First-principles data

Within vdW-DF2, CH4 on H-precovered Co(0001) at one monolayer, H in fcc hollows (coverage 1.19 × 10¹⁴ cm⁻², molecular state) (remark: not checked against measurements) is found to have an E_ads (negative for stable adsorption) of -0.13 eV.
Within r²SCAN+rVV10//rev-vdW-DF2, Al(C2H5)3 adsorbed on Al-terminated RuAl(100) precovered with 1.9 dmbd per nm² (1.61 nm² cell, dmbd: 2,3-dimethylbutadiene) (remark: the same calculation in rev-vdW-DF2 missed its lab check on clean surfaces) is found to have an adsorption energy (negative values indicate binding) of -1.20 eV.
Within rev-vdW-DF2, CH3 adsorbed on Si-terminated tetragonal MoSi2(112) precovered with 1.8 C6H6 per nm² (1.65 nm² cell) (remark: this method missed its lab check on clean surfaces; an adsorbed state may be short-lived) is found to have an adsorption energy (negative values indicate binding) of -2.58 eV.
Within rev-vdW-DF2, Ru(CO)4 adsorbed on Ru/Si-terminated CsCl-type RuSi(110) precovered with 6.2 CH3 per nm² (0.97 nm² surface supercell) (remark: this method missed its lab check on clean surfaces; the surface itself rearranges; an adsorbed state may be short-lived) is found to have an adsorption energy (negative values indicate binding) of -2.53 eV.
O3 adsorbed on Ru(10-15) precovered with 1.2 chd per nm² (1.69 nm² cell, chd: 1,3-cyclohexadiene) was studied in r²SCAN+rVV10//rev-vdW-DF2 (remark: the same calculation in rev-vdW-DF2 missed its lab check on clean surfaces; includes a transfer of charge that depends on the cell, and is probably overstated; an adsorbed state may be short-lived; only a state on top of the layer, and a chemisorbed one may have been missed; it may split as it lands), where its adsorption energy (negative values indicate binding) equals -0.71 eV.
adsorbed BH3 on Mo(110) with preadsorbed I at 6.2 atoms/nm² (1.12 nm² surface supercell) was studied in RPBE//rev-vdW-DF2 (remark: the same calculation in rev-vdW-DF2 missed its lab check on clean surfaces), where its adsorption energy (negative values indicate binding) equals -1.26 eV and its change in E_ads with respect to the pristine surface (positive = less strongly bound) equals 1.18 eV.
Al(C2H5)2(acac) on Al-terminated NiAl(100) (acac: acetylacetonate) was studied in rev-vdW-DF2 (remark: this method missed its lab check), where its adsorption energy (negative values indicate binding) equals -3.22 eV and its formation energy w.r.t. Al(s) + CH4(g) + H2O(g) + H2(g) equals 3.01 eV.
Within rev-vdW-DF2, Al(C2H5)3 adsorbed on Al-terminated Al3Ta(110) precovered with 7.2 Cl per nm² (1.4 nm² cell) (remark: this method missed its lab check on clean surfaces; the surface itself rearranges; the layer rearranges into a lower form than its reference; may include a further rebuilding of the surface) is found to have an adsorption energy (negative values indicate binding) of -0.82 eV.
EtOH adsorbed on Ge(100)-(2×1), with one SH and one H on each dimer, and every SH on the same side of the row (coverage 0.78 × 10¹⁴ cm⁻², molecular state) was studied in ωB97M-V//r²SCAN+rVV10 (remark: not checked against measurements), where its E_ads (negative for stable adsorption) equals -0.54 eV.
CHF3 adsorbed on GaN(0001), with OH on three in four of the top Ga atoms and H2O on the rest (coverage 0.95 per nm², intact) was studied in r²SCAN+rVV10 (remark: not checked against measurements; the slab has an unscreened polarization field; the surface is metastable, as it has a lower form), where its E_ads (negative for stable adsorption) equals -0.33 eV.
Within RPBE//rev-vdW-DF2, adsorbed RhCl(PF3)2 on Rh(211) with preadsorbed Al at 5.6 atoms/nm² (1.78 nm² surface supercell) (remark: the same calculation in rev-vdW-DF2 missed its lab check on clean surfaces; an adsorbed state may be short-lived; it may split as it lands) is found to have an adsorption energy (negative values indicate binding) of -2.17 eV.
CH3 adsorbed on Al/Ir-terminated IrAl(110) precovered with 15.6 Ir per nm² (1.02 nm² cell) was studied in optB88-vdW//rev-vdW-DF2 (remark: the same calculation in rev-vdW-DF2 missed its lab check on clean surfaces; an adsorbed state may be short-lived), where its adsorption energy (negative values indicate binding) equals -2.47 eV and its change in E_ads with respect to the pristine surface (positive = less strongly bound) equals -0.48 eV.
Within RPBE//rev-vdW-DF2, SiH3Cl on NbSi2(10-12) with Si termination and an Nb precoverage of 16.9 per nm² (1.53 nm² surface supercell) (remark: the same calculation in rev-vdW-DF2 missed its lab check on clean surfaces; an adsorbed state may be short-lived; it may split as it lands; the layer has a lower arrangement that the search missed; the layer is metastable) is found to have an adsorption energy (negative values indicate binding) of -1.92 eV.
WCl5 adsorption on NH2- and H-covered Si(100)-2×1, one NH2 and one H per dimer, all NH2 on the same side of the row (coverage 0.85 × 10¹⁴ cm⁻², molecular state) was studied in r²SCAN+rVV10 (remark: not checked against measurements; the gap nearly closes, so it's sensitive to the cell and method), where its E_ads (negative for stable adsorption) equals -1.69 eV.
Within rev-vdW-DF2, IrCp(CO)2 adsorbed on Ir(111) precovered with 5.0 O per nm² (1.61 nm² cell) (remark: this method missed its lab check on clean surfaces; an adsorbate's ring lies on the surface, and has nearly left its metal) is found to have an adsorption energy (negative values indicate binding) of -2.85 eV and a change in E_ads with respect to the pristine surface (positive = less strongly bound) of 0.70 eV.
Within rev-vdW-DF2//r²SCAN+rVV10, CH4 on hydroxylated m-ZrO2(-111) (2.3 terminal OH, 2.3 bridging OH, 2.3 H2O per nm²) (coverage 0.75 × 10¹⁴ cm⁻², molecular state) (remark: not checked against measurements) is found to have an E_ads (negative for stable adsorption) of -0.18 eV.